First-principles data

When SnSi4Ge2C in Pm, no. 6 (+1% biaxial strain in the (001) plane) is calculated with optPBE-vdW, the cell volume per atom is 20.5 A^3/atom. We ran rVV10 on SnPtS2Se2 in P3m1 and found that its cell volume per atom is 22.8 A^3/atom. We ran PET-OMAD-S+D3(BJ) (machine-learned potential) on KLiMgTe2 in P3m1, no. 156 and found that its cell volume per atom is 28.7 A^3/atom. We ran HSE12s on MoP2 in Cmc2_1, no. 36 and found that its cell volume per atom is 14.3 A^3/atom. We ran HSE06 on ErSc3In2N6 in P3m1, no. 156 and found that its cell volume per atom is 12.1 A^3/atom. When Ag2HgSnSTe3 in Cm, no. 8 (at 8 GPa) is calculated with PET-OMat-S (machine-learned potential), the cell volume per atom is 25.9 A^3/atom. We ran Stillinger-Weber (force field) on Cd3SeTe2 in Imm2 and found that its cell volume per atom is 31.8 A^3/atom. When Li2CaI4 in C2/m, no. 12 is calculated with PET-OMat-S (machine-learned potential), the cell volume per atom is 37.9 A^3/atom. When Zr2TiS3H3Br3 in Cm, no. 8 is calculated with r²SCAN+D3(BJ), the cell volume per atom is 17.2 A^3/atom. When TaNi2Si2 in I4/mmm, no. 139 is calculated with PBEsol, the cell volume per atom is 12.6 A^3/atom. When HfAgZnIn in P4mm is calculated with HISS, the cell volume per atom is 18.7 A^3/atom. When CsAcO2 in P63/mmc is calculated with r2SCAN, the cell volume per atom is 22.8 A^3/atom.